Crystal; Symmetry; Theory; Separation of the two highest valence bands in the VBM spin channel [eV]
PdFeKO4; P2/m; r2SCAN+U; 0.48